With MACE-MPA-0 (machine-learned potential), we obtain for AlInS3 [R3c] a cell volume per atom of 20 A^3/atom.